Computed values

| Formula | Symmetry | Case | Method | Remark | Result |
|---|---|---|---|---|---|
| wurtzite GaN | - | Hᵢ–In_Ga complex, most stable geometry for each charge state | HSE06 | not checked against measurements | ΔV_rel (q = +1, EF = EV) 10.5 Å3; relaxation volume of the defect with charge +1, electron chemical potential at the CBM 16.6 Å3; dΔE_f/dε for (001) in-plane biaxial strain (positive in tension), q = +1, εF = 0 at the VBM -208 meV/%; dE_f/dε for uniaxial stress ∥ [100] (ε > 0 in tension, q = +1, EF = E_VBM, min. over orientations) -102 meV/%; formation energy change per unit tensile strain under [100] uniaxial stress, highest value over orientations, q = +1, EF at the valence band maximum -55 meV/% |
| wurtzite AlN | - | Y_Al–Mg_Al complex, most stable geometry for each charge state | r²SCAN | not checked against measurements | ΔV_rel (q = -1, EF = EV) 17.3 Å3; relaxation volume of the defect with charge -1, electron chemical potential at the CBM 10.6 Å3; dΔE_f/dε for (001) in-plane biaxial strain (positive in tension), q = -1, εF = 0 at the VBM -541 meV/%; dE_f/dε for uniaxial stress ∥ [100] (ε > 0 in tension, q = -1, EF = E_VBM, min. over orientations) -201 meV/%; formation energy change per unit tensile strain under [100] uniaxial stress, highest value over orientations, q = -1, EF at the valence band maximum -189 meV/% |
| 4H-SiC | P6₃mc, No. 186 | Ti_Si–S_C complex, most stable geometry for each charge state | DD-r2SCAN | not checked against measurements | relaxation volume in charge state 0 15.7 Å3; formation energy sensitivity to equibiaxial tensile strain in the (001) plane for the defect with charge 0, ∂E_form/∂ε -517 meV/%; strain coefficient of the formation energy for uniaxial stress along [100], tension positive, charge state q = 0 -206 meV/% |
| beta-Ga₂O₃ | - | Hᵢ–Ca_Ga complex, most stable geometry for each charge state | HSEsol | not checked against measurements | ΔV_rel (q = +1, EF = EV) 10.9 Å3; relaxation volume of the defect with charge +1, electron chemical potential at the CBM 18.0 Å3 |
| Ta | Im3̄m, No. 229 | point defect Bᵢ, most stable position, B coordination: 6 Ta | r²SCAN | rough, from a coarse k-mesh | relaxation volume 10.5 Å3 |
| ZB InP | - | point defect Os_In, most stable geometry for each charge state | HSE06 | - | relaxation volume in charge state 0 -16.6 Å3; lowest (most negative or least positive) strain derivative of the formation energy among defect orientations, (001) biaxial tension, q = 0 34 meV/%; biaxial strain coefficient of the defect formation energy ((001) plane, tensile positive), highest value over all orientations, charge state 0 83 meV/%; strain derivative of the defect formation energy for uniaxial stress along [110] (tensile strain positive), charge state 0, minimum over defect orientations -11 meV/%; strain derivative of the defect formation energy for uniaxial stress along [110] (tensile strain positive), charge state 0, maximum over defect orientations 44 meV/% |
| rutile SnO₂ | P4₂/mnm, No. 136 | point defect Auᵢ, in the most stable geometry along its diffusion pathway | r²SCAN | not checked against measurements | ΔV_rel (q = +3, EF = EV) 17.1 Å3; relaxation volume of the defect with charge +3, electron chemical potential at the CBM 42.8 Å3 |
| Ni₃Al | Pm3̄m, No. 221 | V_Al–P complex, P coordinated by 12 Ni | r²SCAN | run without spin, though r2SCAN would give the crystal moments; rough, from a coarse k-mesh | relaxation volume -2.6 Å3 |
| c-BN | - | V_B–Be_B complex, most stable geometry for each charge state | r²SCAN | the spin is unsure; not checked against measurements | relaxation volume in charge state 0 4.4 Å3; lowest (most negative or least positive) strain derivative of the formation energy among defect orientations, (001) biaxial tension, q = 0 -186 meV/%; biaxial strain coefficient of the defect formation energy ((001) plane, tensile positive), highest value over all orientations, charge state 0 -137 meV/%; strain derivative of the defect formation energy for uniaxial stress along [110] (tensile strain positive), charge state 0, minimum over defect orientations -110 meV/%; strain derivative of the defect formation energy for uniaxial stress along [110] (tensile strain positive), charge state 0, maximum over defect orientations -28 meV/% |
| rhombohedral LaAlO₃ | R3̄c, No. 167 | Si_Al–N_O complex, most stable geometry for each charge state | DD-r2SCAN | rough, as the host's stress is far from linear; not checked against measurements | ΔV_rel (q = +4, EF = EV) 14.8 Å3; relaxation volume of the defect with charge +4, electron chemical potential at the CBM 9.5 Å3; dΔE_f/dε for (001) in-plane biaxial strain (positive in tension), q = +4, εF = 0 at the VBM -288 meV/%; dE_f/dε for uniaxial stress ∥ [100] (ε > 0 in tension, q = +4, EF = E_VBM, min. over orientations) -184 meV/%; formation energy change per unit tensile strain under [100] uniaxial stress, highest value over orientations, q = +4, EF at the valence band maximum 21 meV/% |
| OsAl | Pm3̄m, No. 221 | V_Os–Cᵢ complex | r²SCAN | - | defect relaxation volume (216-site supercell) 7.2 Å3; shortest defect–Al distance 1.92 Å; C–vacancy-centre distance 2.25 Å; Q_Bader(C), defect atom -1.59 e |
| monoclinic ZrO₂ | - | Ge_Zr–C_O complex, most stable geometry for each charge state | r²SCAN | not checked against measurements | ΔV_rel (q = +4, EF = EV) 4.2 Å3; relaxation volume of the defect with charge +4, electron chemical potential at the CBM 4.7 Å3; dΔE_f/dε for (001) in-plane biaxial strain (positive in tension), q = +4, εF = 0 at the VBM -54 meV/%; strain sensitivity of the charged-state formation energy at the VBM, q = +4, uniaxial tensile stress along [100], signed per unit tensile strain 41 meV/% |
| rutile GeO₂ | P4₂/mnm, No. 136 | Sb_Ge–Ga_Ge complex, most stable geometry for each charge state | DD-r2SCAN | not checked against measurements | relaxation volume in charge state 0 8.8 Å3; formation energy sensitivity to equibiaxial tensile strain in the (001) plane for the defect with charge 0, ∂E_form/∂ε -160 meV/%; strain coefficient of the formation energy for uniaxial stress along [100], tension positive, charge state q = 0 -42 meV/% |
| HfSiO₄ | I4₁/amd, No. 141 | La_Hf–B_Si complex, most stable geometry for each charge state | DD-r2SCAN | not checked against measurements | relaxation volume in charge state 0 12.0 Å3; formation energy sensitivity to equibiaxial tensile strain in the (001) plane for the defect with charge 0, ∂E_form/∂ε -180 meV/%; strain derivative of the defect formation energy for uniaxial stress along [100] (tensile strain positive), charge state 0, minimum over defect orientations -94 meV/%; strain derivative of the defect formation energy for uniaxial stress along [100] (tensile strain positive), charge state 0, maximum over defect orientations -77 meV/% |
| cubic GaAs | - | Se_As–Mg_Ga complex, most stable geometry for each charge state | r²SCAN | - | relaxation volume in charge state 0 8.9 Å3; formation energy sensitivity to equibiaxial tensile strain in the (001) plane for the defect with charge 0, ∂E_form/∂ε -46 meV/%; strain derivative of the defect formation energy for uniaxial stress along [110] (tensile strain positive), charge state 0, minimum over defect orientations -26 meV/%; strain derivative of the defect formation energy for uniaxial stress along [110] (tensile strain positive), charge state 0, maximum over defect orientations -19 meV/% |
| theta-Al₂O₃ | C2/m, No. 12 | Hf_Al–Ga_Al complex, most stable geometry for each charge state | DD-r2SCAN | not checked against measurements | ΔV_rel (q = -1, EF = EV) 13.3 Å3; relaxation volume of the defect with charge -1, electron chemical potential at the CBM 6.0 Å3; dΔE_f/dε for (001) in-plane biaxial strain (positive in tension), q = -1, εF = 0 at the VBM -212 meV/%; strain sensitivity of the charged-state formation energy at the VBM, q = -1, uniaxial tensile stress along [100], signed per unit tensile strain -24 meV/% |
| ZrSi2 | Cmcm | B trapped at a vacancy of Si, the lowest of the inequivalent Si sites, B next to 2 Si | r²SCAN | rough, from a coarse k-mesh | relaxation volume -8.3 Å3 |
| cubic BAs | F-43m | As on B's site next to a vacancy of B, in its lowest form at each charge | DD-r2SCAN | not checked against measurements | ΔV_rel (q = -1, EF = EV) 12.7 Å3; relaxation volume of the defect with charge -1, electron chemical potential at the CBM 13.7 Å3; biaxial strain coefficient of the defect formation energy ((001) plane, tensile positive), lowest value over all orientations, charge state -1, Fermi energy at the valence-band edge -184 meV/%; max. slope of formation energy vs. (001) biaxial tensile strain across orientational variants of the defect, q = -1, EF = VBM -162 meV/%; dE_f/dε for uniaxial stress ∥ [110] (ε > 0 in tension, q = -1, EF = E_VBM, min. over orientations) -118 meV/%; formation energy change per unit tensile strain under [110] uniaxial stress, highest value over orientations, q = -1, EF at the valence band maximum -63 meV/% |
| diamond cubic Si | Fd3̄m, No. 227 | C_Si–Au_Si complex, most stable geometry for each charge state | DD-r2SCAN | - | ΔV_rel (q = +1, EF = EV) -21.8 Å3; relaxation volume of the defect with charge +1, electron chemical potential at the CBM -24.5 Å3; dΔE_f/dε for (001) in-plane biaxial strain (positive in tension), q = +1, εF = 0 at the VBM 170 meV/%; dE_f/dε for uniaxial stress ∥ [110] (ε > 0 in tension, q = +1, EF = E_VBM, min. over orientations) 6 meV/%; formation energy change per unit tensile strain under [110] uniaxial stress, highest value over orientations, q = +1, EF at the valence band maximum 153 meV/% |
| MgO | Fm3̄m, No. 225 | point defect Re_Mg, most stable geometry for each charge state | HSE06 | not checked against measurements | ΔV_rel (q = +2, EF = EV) 5.9 Å3; relaxation volume of the defect with charge +2, electron chemical potential at the CBM 26.6 Å3 |
| zinc blende ZnS | - | V_Zn–Mg_Zn complex, in the most stable geometry along its diffusion pathway | HSE06 | a rival form or path lies close; not checked against measurements | ΔV_rel (q = -2, EF = EV) -2.2 Å3; relaxation volume of the defect with charge -2, electron chemical potential at the CBM -22.4 Å3 |
| zinc blende GaSb | - | point defect Sc_Ga, most stable geometry for each charge state | r²SCAN | not checked against measurements | relaxation volume in charge state 0 15.4 Å3; formation energy sensitivity to equibiaxial tensile strain in the (001) plane for the defect with charge 0, ∂E_form/∂ε -59 meV/%; strain coefficient of the formation energy for uniaxial stress along [110], tension positive, charge state q = 0 -29 meV/% |
| zinc blende CdTe | F4̄3m, No. 216 | point defect As_Te, most stable geometry for each charge state | r²SCAN | not checked against measurements | ΔV_rel (q = -1, EF = EV) -16.4 Å3; relaxation volume of the defect with charge -1, electron chemical potential at the CBM -29.2 Å3; dΔE_f/dε for (001) in-plane biaxial strain (positive in tension), q = -1, εF = 0 at the VBM 27 meV/%; strain sensitivity of the charged-state formation energy at the VBM, q = -1, uniaxial tensile stress along [110], signed per unit tensile strain 14 meV/% |
| bixbyite In2O3 | Ia-3 | Sn on In's site next to interstitial O, in its lowest form at each charge | DD-r2SCAN | the pair may not be bound; not checked against measurements | ΔV_rel (q = +2, EF = EV) 9.0 Å3; relaxation volume of the defect with charge +2, electron chemical potential at the CBM 20.4 Å3 |
| alpha-quartz SiO₂ | - | point defect Au_Si, most stable geometry for each charge state | DD-r2SCAN | depends on the cell's size; not checked against measurements | ΔV_rel (q = -1, EF = EV) 44.7 Å3; relaxation volume of the defect with charge -1, electron chemical potential at the CBM 24.0 Å3; dΔE_f/dε for (001) in-plane biaxial strain (positive in tension), q = -1, εF = 0 at the VBM -135 meV/%; dE_f/dε for uniaxial stress ∥ [100] (ε > 0 in tension, q = -1, EF = E_VBM, min. over orientations) -89 meV/%; formation energy change per unit tensile strain under [100] uniaxial stress, highest value over orientations, q = -1, EF at the valence band maximum 3 meV/% |
| wurtzite ZnO | P63mc | Ag on Zn's site next to a vacancy of O, in its lowest form at each charge | HSE06 | not checked against measurements | ΔV_rel (q = +2, EF = EV) 17.8 Å3; relaxation volume of the defect with charge +2, electron chemical potential at the CBM 22.9 Å3; dΔE_f/dε for (001) in-plane biaxial strain (positive in tension), q = +2, εF = 0 at the VBM -270 meV/%; dE_f/dε for uniaxial stress ∥ [100] (ε > 0 in tension, q = +2, EF = E_VBM, min. over orientations) -112 meV/%; formation energy change per unit tensile strain under [100] uniaxial stress, highest value over orientations, q = +2, EF at the valence band maximum -58 meV/% |
| zinc blende GaP | - | V_Ga–Hf_Ga complex, in the most stable geometry along its diffusion pathway | HSE06 | a rival form or path lies close; not checked against measurements | ΔV_rel (q = -2, EF = EV) -6.6 Å3; relaxation volume of the defect with charge -2, electron chemical potential at the CBM -0.2 Å3 |
| hexagonal La₂O₃ | P3̄m1, No. 164 | Oᵢ–Y_La complex, most stable geometry for each charge state | r²SCAN | not checked against measurements | ΔV_rel (q = +2, EF = EV) 16.0 Å3; relaxation volume of the defect with charge +2, electron chemical potential at the CBM 16.6 Å3; dΔE_f/dε for (001) in-plane biaxial strain (positive in tension), q = +2, εF = 0 at the VBM -73 meV/%; dE_f/dε for uniaxial stress ∥ [100] (ε > 0 in tension, q = +2, EF = E_VBM, min. over orientations) -33 meV/%; formation energy change per unit tensile strain under [100] uniaxial stress, highest value over orientations, q = +2, EF at the valence band maximum -4 meV/% |
| Si₂N₂O | Cmc2₁, No. 36 | P_Si–F_O complex, most stable geometry for each charge state | r²SCAN | not checked against measurements | relaxation volume in charge state 0 9.4 Å3; formation energy sensitivity to equibiaxial tensile strain in the (001) plane for the defect with charge 0, ∂E_form/∂ε -170 meV/%; strain coefficient of the formation energy for uniaxial stress along [100], tension positive, charge state q = 0 -40 meV/% |
| HfO2 | Pca21 | La on Hf's site next to Ta on Hf's site, in its lowest form at each charge | HSE06 | not checked against measurements | ΔV_rel (q = -3, EF = EV) 17.8 Å3; relaxation volume of the defect with charge -3, electron chemical potential at the CBM 13.6 Å3 |
| diamond-cubic Ge | Fd3̄m, No. 227 | In_Ge–C_Ge complex, most stable geometry for each charge state | HSE06 | - | ΔV_rel (q = -1, EF = EV) -17.0 Å3; relaxation volume of the defect with charge -1, electron chemical potential at the CBM -25.1 Å3; dΔE_f/dε for (001) in-plane biaxial strain (positive in tension), q = -1, εF = 0 at the VBM 100 meV/%; dE_f/dε for uniaxial stress ∥ [110] (ε > 0 in tension, q = -1, EF = E_VBM, min. over orientations) 42 meV/%; formation energy change per unit tensile strain under [110] uniaxial stress, highest value over orientations, q = -1, EF at the valence band maximum 56 meV/% |
| cubic ZrN | - | V_Zr–Cu_Zr complex, in the most stable geometry along its diffusion pathway | r²SCAN | not checked against measurements | relaxation volume -1.1 Å3 |